formula & space group & case & functional & remark & result \\
\hline
the gas-phase reaction SbCl2(OMe) → SbCl2 + OMe & - & - & CCSD(T)//PBE0-D3(BJ) & not checked against measurements & bond strength as the dissociation enthalpy at T = 298 K 309.1 kJ/mol \\
P substituting for Si at the Σ5 (310)[001] symmetric tilt grain boundary in fluorite CoSi2 & - & lowest-energy site, one solute atom per 0.89 nm² & DFT (r2SCAN) & - & d_min(P-Co) at the P solute 2.16 Å; d_min(P-Si) at the P solute 2.34 Å; Bader charge of the phosphorus solute -1.25 e; Voronoi volume V_V of solute P 14.9 Å³ \\
alpha-quartz SiO2 & P3221 & Ba on Si's site & DFT (r2SCAN) & this charge state isn't settled & nearest-neighbour Ba–O distance, charge state +2 2.54 Å; Ba off-site displacement, q = +2 1.55 Å; nearest-neighbour Ba–O distance, charge state +1 2.40 Å; Ba off-site displacement, q = +1 1.46 Å; nearest-neighbour Ba–O distance, charge state -1 2.39 Å; Ba off-site displacement, q = -1 1.22 Å \\
gas-phase reaction Ru(dmamp)2 → Ru(dmamp) + dmamp & - & dmamp: 1-dimethylamino-2-methyl-2-propoxo & a collision-limit estimate on r2SCAN-D4//PBE0-D3(BJ) & not checked against measurements; a ground state's spin is unsure & upper-limit estimate of log10(k_∞ / s⁻¹) at T = 200 °C -30.7; upper-limit estimate of log10(k_∞ / s⁻¹) at T = 300 °C -21.5; upper-limit estimate of log10(k_∞ / s⁻¹) at T = 400 °C -15.0 \\
indium gallium zinc oxide (InGaZnO4) & P2/m & Al–vacancy defect pair (AlZn–VIn), Ga and Zn ordered in rows, charge -2, on the In site with 6 O at 2.15 to 2.21 Å, atom: O with 1 Zn at 1.88 Å and 2 In at 2.06 Å, 2.4 Å from the defect & HSE06 ΔSCF on r2SCAN geometries & such values missed their lab check & O 1s XPS chemical shift vs. the equivalent site in the defect-free crystal -1.64 eV; O 1s core-level shift with respect to the site-averaged pristine bulk value -1.87 eV \\
4-atom Sn cluster on the bare, p(2×2)-reconstructed Si(100) surface with buckled dimers & - & lowest-energy structure found, unreacted with the surface & DFT (PBEsol) & the same calculation in r2SCAN+rVV10 missed its lab check; the flat form isn't level & energy to split into supported clusters of 2 and 2 atoms 0.18 eV \\
copper (Cu) & Fm-3m & B in an interstitial position (B_{i}), lowest-energy site, B coordinated by 6 Cu & DFT (r2SCAN) & - & B LVM energy (lowest of 3 modes, fixed host) 75 meV; B LVM energy (middle of 3 modes, fixed host) 75 meV; vibrational quantum hν of B in a rigid host (stiffest of three modes) 75 meV \\
tetragonal dimolybdenum nitride & - & after r2SCAN structural relaxation & r2SCAN+SOC + Boltzmann transport with a constant mean free path & the same calculation in r2SCAN missed its lab check; the lattice has imaginary phonons at 295 K in one or more functionals & apparent charge-carrier density from the modulus of the mean Hall constant at 295 K 3.94 ×10²² cm⁻³; Hall mobility at 295 K normalized to a 1 nm mean free path 1.92 cm²/(V s) \\
gas-phase reaction SiCl3OCH(CH3)2 → CH3CHCH2 + SiCl3OH & - & - & CCSD(T)//PBE0-D3(BJ) & not checked against measurements & 298 K enthalpy of reaction 66.1 kJ/mol \\
a free-standing (100) film of 6 cation layers cut from rutile (P42/mnm) TiO2 & - & 2×2 cell, with 3 × (O replaced by NH) on each face per 54 Å² cell & r2SCAN+rVV10 & not checked against measurements & surface stress along the 5.90 Å cell edge (tensile positive) 0.32 N/m; transverse surface stress (90° to the 5.90 Å cell axis, tensile > 0) -1.62 N/m; magnitude of the surface shear stress along the 5.90 Å cell edge 0.01 N/m \\
3C-SiC crystal (F-43m) with 3.0×10²¹ boron atoms per cubic centimeter incorporated on 6.25% of its carbon sites & - & neutral dopants in a periodic supercell, undoped r2SCAN lattice parameters & DFT (r2SCAN) & not checked against measurements & mean normal strain (ε_xx + ε_yy + ε_zz)/3 on freeing the cell 0.482 %; linear lattice dilation per unit dopant density 1.59 Å³; theoretical band gap change due to dopant-induced lattice strain alone 0.009 eV \\
Ru(acac) adsorbed on Al-terminated RuAl(100) & - & acac: acetylacetonate & rev-vdW-DF2 & - & smallest bond length between Ru of the adsorbate and Al of the surface 2.36 Å; shortest bond from adsorbate Ru to surface Ru 3.02 Å; smallest bond length between O of the adsorbate and Al of the surface 1.84 Å; longest carbon-carbon bond length in the adsorbate 1.50 Å; maximum C-O bond length within the adsorbate 1.31 Å; d(Ru–C) in the adsorbate 2.24 Å \\
dissociative ionization of gas-phase PbCl2 by electron impact to give PbCl⁺ + Cl + 2e⁻ & - & - & CCSD(T)//ωB97X-D3(BJ) & not checked against measurements & thermochemical threshold E_th(0 K) 10.77 eV \\
amorphous organosilicate dielectric (SiCOH) averaging 0.67 methyl groups per silicon atom (simulated as Si27C18O45H54) & - & reaction Si-CH3 + H2O → Si-OH + CH4 of one molecule with one Si-CH3 bond, one site picked for a low-lying product, d(Si–C) = 1.84 Å, attacked Si bound to 3 O + 1 C, leaving C to 3 H + 1 Si, ∠Si–C–X = 107°, 112°, 113° & r2SCAN+rVV10 & the glass is a bond-switching model & theoretical gamma-point energy gap of the simulation cell before exposure to the molecule 6.13 eV; theoretical E_g(Γ) of the cell in the reactant complex 6.14 eV; theoretical E_g(Γ) at the transition state 5.69 eV; theoretical zone-center band gap of the reacted supercell 6.12 eV \\
cyclo[CH(CH2CH3)CH2CH2CH2CH2CH2]* + * → cyclo[C(CH2CH3)CH2CH2CH2CH2CH2]* + H* over Ru(10-11) & - & - & rev-vdW-DF2 & not checked against measurements & reaction energy relative to isolated adsorbed species, without coadsorbate interactions 0.04 eV \\
aqueous half-reaction [Cu(C6H5N3)(H2O)5]²⁺ + e⁻ ⇌ [Cu(C6H5N3)(H2O)2]⁺ + 3 H2O & - & ligand, in any protonation state: benzotriazole & PBE0-D3(BJ)/SMD//B3LYP-D4 with 12 explicit outer waters & the method's mean absolute error on like measurements is 0.19 V & standard-state reduction potential referenced to SHE 0.57 V \\
amorphous InGaO_x (In/Ga = 2/1) & - & Ga atom (bonded to 4 O; 2.64 Å from the defect) at an O vacancy holding two H (charge 0; as two H on metals; the missing O was bonded to 3 In and 1 Ga; nearest metals Ga at 1.9 Å, In at 2.2 Å, In at 2.3 Å, In at 2.5 Å and In at 3.4 Å) & HSE06 on r2SCAN geometries & such values missed their lab check; a learned potential made the glass; the sign means little, as η is near 1 & C_Q(⁷¹Ga) -18.3 MHz \\
sinoite (disilicon dinitride oxide) & - & O–vacancy defect pair (ON–VSi), charge -2, spin 1/2, about C1 symmetry, nucleus: Si with 2 O at 1.65 to 1.67 Å and 2 N at 1.66 to 1.75 Å, part of the defect, 1.66 Å from the atom with the most spin & hybrid DFT (HSE06) & - & Voronoi spin population of the atom 0.010 electrons; integrated s spin density inside the atomic PAW sphere -0.002 electrons; p contribution to the site's PAW-sphere spin magnetisation -0.002 electrons; d contribution to the site's PAW-sphere spin magnetisation 0.008 electrons \\
reaction TaI* + H* → Ta* + HI* on N-terminated ε-TaN(10-11) & - & - & harmonic transition-state theory on optB88-vdW//rev-vdW-DF2 & the same calculation in rev-vdW-DF2 missed its lab check on barriers; no saddle, and the path may rise further & lg(k_f/s⁻¹) at 200 °C, site-normalised, unit coverages -22.6; lg(k_f/s⁻¹) at 300 °C, site-normalised, unit coverages -16.2; lg(k_f/s⁻¹) at 400 °C, site-normalised, unit coverages -11.6; log10 k_b (s⁻¹ per site, unit coverages) at 300 °C 7.6 \\
bare (110) face of Mo & - & one impact of a neutral 25 eV F atom, incident along the normal, on a line that passes 0.87 Å from Mo at the top and 0.84 Å from Mo 2.1 Å below the top, slab at 0 K, at the moment of the greatest force on the projectile & RPBE on r2SCAN geometries & not checked against measurements; one trajectory, not a mean & system potential energy measured from that of the unperturbed target and the free projectile 11.48 eV \\
amorphous indium gallium zinc oxide with an atomic ratio of In:Ga:Zn = 1:1:2 & - & O atom (bonded to 2 In and 1 Zn; 2.87 Å from the defect) at interstitial H (charge -1; as a hydroxyl; nearest metals Ga at 2.5 Å, In at 2.7 Å, Ga at 2.8 Å, In at 3.0 Å and Zn at 3.1 Å) & LAK on r2SCAN geometries & such values missed their lab check; a learned potential made the glass; the structure isn't a minimum in HSE06; metals trap two of the electrons, and in HSE06 such forms are almost never as stable as charge +1; includes a lasting rearrangement of the glass & ¹⁷O quadrupole coupling C_Q (eQV_zz/h) 5.26 MHz \\
LaPt2B & P6_222 & after r2SCAN structural relaxation & r2SCAN+SOC + Boltzmann transport with a constant mean free path & the same calculation in r2SCAN missed its lab check; a component's sign depends on the scattering that is assumed & ordinary low-field Hall coefficient R_H for B ∥ a at 295 K (negative for electrons) 2.72 ×10⁻¹⁰ m³/C; low-field ordinary Hall coeff. (295 K, B ∥ c, n-type negative) -22.1 ×10⁻¹⁰ m³/C; ordinary ⟨R_H⟩ (295 K, B → 0, orientation average) -5.55 ×10⁻¹⁰ m³/C \\
dissociation of gaseous Ta(O)H2⁺ into Ta(O)H and H⁺ & - & - & ωB97M-V//ωB97X-D3(BJ) & not checked against measurements; a ground state's spin is unsure & dissociation energy at 0 K 8.60 eV \\
reaction MoF6* + SiH3* → MoF5* + SiH3F* on the Si-terminated tetragonal MoSi2(112) surface & - & - & optB88-vdW//rev-vdW-DF2 & the same calculation in rev-vdW-DF2 missed its lab check; the saddle is only one stage's, and another may be higher; DFT didn't follow the whole path & E_a relative to separately adsorbed reactants 1.62 eV \\
amorphous Si3N4 with 4.3 NH2 and 4.3 NH per nm² & - & WF6 adsorbed, 1.16 nm² cell & transition-state theory on optB88-vdW//r2SCAN+rVV10 & not checked against measurements; one patch of a glass that a learned potential made; the adsorbed molecule has a nearly broken bond; the slab has a lower form & Arrhenius E_a for molecular desorption at 250 °C 1.07 eV; log10(k_des/s⁻¹) for molecular desorption at 150 °C 6.2; log10(k_des/s⁻¹) for molecular desorption at 250 °C 8.6; log10(k_des/s⁻¹) for molecular desorption at 350 °C 10.3; log10(k_des/s⁻¹) for molecular desorption at 450 °C 11.4 \\
gas-phase reaction Nb(OtBu)5 → Nb(OtBu)4 + OtBu & - & - & PBE0-D3(BJ) & - & d(Nb-O) to the leaving ligand in the reactant 1.921 Å; total Wiberg-Mayer bond order to the dissociating ligand 0.86; k_rel (relaxed force constant) of the bond undergoing dissociation 290 N/m; Bader charge of the leaving ligand in the reactant -0.59 e; electronic bond dissociation energy without fragment relaxation 480 kJ/mol \\
monoclinic (P21/c) ZrO2 with La on 12.5% of the cation sites, Ge on 6.25% of the cation sites and compensating vacancies on 3.12% of the O sites & - & stress-free, one quasi-random Zr26La4Ge2O62 cell & r2SCAN+rVV10 & not checked against measurements & shortest axis of the pseudocubic unit cell 5.204 Å; middle pseudocubic lattice parameter 5.263 Å; largest of the three pseudocubic cell lengths 5.296 Å \\
BPSG with an atomic ratio B:P:Si = 3:2:14 (modeled as Si28B6P4O75) & - & reaction Si-O + H2O → Si-OH + H-O of one molecule with one Si-O bond, local geometry of one site selected for a low transition state: Si–O 1.62 Å, Si–O–Si 133°, 4 O nearest neighbours at the attacked Si, 2 Si at the leaving O & r2SCAN on r2SCAN+rVV10 geometries & the same calculation in r2SCAN+rVV10 missed its lab check on reaction energies; the glass is a bond-switching model & energy of the product minus that of the free molecule plus the empty glass -0.39 eV \\
antiparallel bilayer of MoSi2N4 sliding from AbBcBbA BaAcAaB to AbBcBbA CbBaBbC stacking & - & bottom-up stacking notation, uppercase anions & optB86b-vdW & not checked against measurements & in-plane lattice parameter a constrained to the monolayer value 2.903 Å \\
AuBe5 & F-43m & after r2SCAN structural relaxation & r2SCAN + Boltzmann transport with a constant relaxation time & this method missed its lab check on Hall coefficients for a constant mean free path & ordinary Hall effect (OHE) coefficient at 295 K (weak field, negative for electrons) -1.15 ×10⁻¹⁰ m³/C \\
rutile SnO2 & P42/mnm & V on Sn's site, charge +1, no free-carrier scattering, averaged over directions & PBEsol (partly with r2SCAN force constants) + T-matrix and Boltzmann transport & the same calculation in r2SCAN missed its lab check on dopants that give free carriers; the defect's scattering is probably a little low; the change in the bonds probably reaches beyond the atoms calculated & κ_L at 300 K with 1 × 10¹⁷ defects/cm³ 38.4 W m⁻¹ K⁻¹; lattice thermal conductivity κ_L (300 K, 1e18 defects/cm³) 38.2 W m⁻¹ K⁻¹; 300 K lattice thermal conductivity at a defect density of 1E19 cm-3 36.9 W m⁻¹ K⁻¹; lattice heat conductivity for 1 × 10²⁰ defects per cubic centimetre at 300 K 29.5 W m⁻¹ K⁻¹; κ_ph (T = 300 K, n_def = 1 × 10²¹ cm⁻³) 14.6 W m⁻¹ K⁻¹ \\
hydroxylated monoclinic HfO2(-111), with 2.3 terminal OH and 2.3 bridging OH per nm² & - & reaction OH* + EtSH → SEt* + H2O (surface group's replacement), 1.31 nm² cell & r2SCAN+rVV10 & not checked against measurements; the barrier may be largely the molecule's release from another site & surface reaction barrier from the adsorbed reactant, E_act 0.33 eV; saddle-point energy relative to the separated reactants -0.79 eV; energy barrier of the reverse surface reaction, from adsorbed products 0.25 eV; overall kinetic barrier for reaction and desorption (largest cumulative climb between any state and a later one) 1.20 eV \\